| Compound | Case | Functional | Remark | Result |
|---|---|---|---|---|
| Cu2O(100) with 5.6 bridging OH per nm² (a model of copper's native oxide) | reaction O-H* + MoOCl4 → O-MoOCl3* + HCl, 1.43 nm² cell | r2SCAN+rVV10 | - | product-state length of the newly formed Mo–O bond 1.90 Å |
| amorphous TiO2 surface with an OH density of 4.1 nm⁻² | reaction O-H* + MoCp2H2 → O-MoH(C5H5)2* + H2 (MoCp2H2 = bis(cyclopentadienyl)dihydridomolybdenum), 1.46 nm² periodic slab model | r2SCAN+rVV10 | one patch of a glass that a learned potential made | product-state length of the newly formed Mo–O bond 2.25 Å |
| amorphous MoO3 with 4.1 OH/nm² (model of the native oxide on Mo) | reaction OH* + Hacac → acac* + H2O (Hacac = acetylacetone (enol)), 1.46 nm² periodic slab model | r2SCAN+rVV10 | one patch of a glass that a learned potential made | product-state length of the newly formed Mo–O bond 1.88 Å |
| methylated amorphous SiO2 as a model for SiOCH, with 2.8 Si–CH3 nm⁻² and 1.4 OH nm⁻² | reaction O-H* + Mo(NMe2)4 → O-Mo(NMe2)3* + HNMe2 (Mo(NMe2)4 = tetrakis(dimethylamido)molybdenum), 1.45 nm² periodic slab model | r2SCAN+rVV10 | one patch of a glass that a learned potential made; the slab may have a lower form | product-state length of the newly formed Mo–O bond 1.94 Å |
| amorphous WO3, OH coverage 4.1 nm⁻² (native WOx model) | reaction Mo(NtBu)2(NMe2)2 → Mo(NtBu)2(NMe2)* + NMe2* (Mo(NtBu)2(NMe2)2 = bis(tert-butylimido)bis(dimethylamido)molybdenum), 1.46 nm² periodic slab model | r2SCAN+rVV10 | one patch of a glass that a learned potential made | product-state length of the newly formed Mo–O bond 1.96 Å; product-state length of the newly formed N–W bond 1.96 Å |
| amorphous Ta2O5 surface with an OH density of 4.7 nm⁻² | reaction O-H* + Mo(NMe2)4 → O-Mo(NMe2)3* + HNMe2 (with further changes of bonds; Mo(NMe2)4 = tetrakis(dimethylamido)molybdenum), 1.27 nm² periodic slab model | r2SCAN+rVV10 | one patch of a glass that a learned potential made; other bonds change too; the slab has a lower form | product-state length of the newly formed Mo–O bond 1.93 Å |
| amorphous HfO2 surface with an OH density of 6.7 nm⁻² | reaction O-H* + MoF6 → O-MoF5* + HF (with that O pulled off the surface), 1.19 nm² periodic slab model | r2SCAN+rVV10 | one patch of a glass that a learned potential made; other bonds change too | product-state length of the newly formed Mo–O bond 1.67 Å |
| amorphous Al2O3 surface with an OH density of 7.2 nm⁻² | reaction Mo(cht)(CO)3 → Mo(cht)(CO)2* + CO (Mo(cht)(CO)3 = tricarbonyl(cycloheptatriene)molybdenum), 1.11 nm² periodic slab model | r2SCAN+rVV10 | one patch of a glass that a learned potential made; the slab has a lower form | product-state length of the newly formed Mo–O bond 2.23 Å |
| GaN(0001), with OH on three in four of the top Ga atoms and H2O on the rest | reaction O-H* + MoO2Cl2 → O-MoO2Cl* + HCl (first ligand exchange), 1.05 nm² cell | r2SCAN+rVV10 | other bonds change too; the polar slab has an unscreened field | bond distance of the new Mo-O bond in the product state 1.83 Å |
| disordered RuO2 on Ru(0001) with an OH density of 3.8 nm⁻² (ruthenium native-oxide model) | reaction O-H* + MoOF4 → O-MoOF3* + HF, 1.57 nm² periodic slab model | r2SCAN+rVV10 | one patch of a glass that a learned potential made | product-state length of the newly formed Mo–O bond 1.74 Å |
| amorphous Si2N2O surface model with NH2, OH and NH groups at respective areal densities of 1.7, 3.4 and 3.4 nm⁻² | reaction Mo(CO)6 → Mo(CO)5* + CO, 1.18 nm² periodic slab model | r2SCAN+rVV10 | its edge-sharing tetrahedra may be unusually reactive; one patch of a glass that a learned potential made; the slab has a lower form | product-state length of the newly formed Mo–O bond 2.31 Å |
| hydroxylated monoclinic ZrO2(-111) with 4.5 bridging OH nm⁻² | reaction O-H* + MoO2Cl2 → O-MoO2Cl* + HCl, 1.33 nm² periodic slab model | r2SCAN+rVV10 | - | product-state length of the newly formed Mo–O bond 1.78 Å |